DFT results

Within r2SCAN, Fe<sub>2</sub>CoNi intermetallic (space group P4/mmm) is found to have a net magnetization of 2.16 Bohr magnetons per atom. Within PBE+U, GdYNi<sub>10</sub> intermetallic (space group Pmmm) is found to have a net magnetization of 0.32 Bohr magnetons per atom.